Calculated properties

Task: estimate the DFT-HSE06 result for substitutional In on the P site near the In-terminated InP(001) surface covered with Al2O3 (7.8 Å into the InP from interface 2, the lower cation-terminated (001) face of InP against Al2O3, at a site bonded to 4 In) (remark: one site in one model; this method missed its lab check).
Answer: transition level above valence band of amorphous Al2O3 (+1/0) 1.83 eV, transition level below conduction band of amorphous Al2O3 (+1/0) 3.61 eV, transition level above valence band of InP (0/-1) 0.94 eV, transition level below conduction band of InP (0/-1) 0.38 eV, transition level above valence band of amorphous Al2O3 (0/-1) 2.18 eV and transition level below conduction band of amorphous Al2O3 (0/-1) 3.26 eV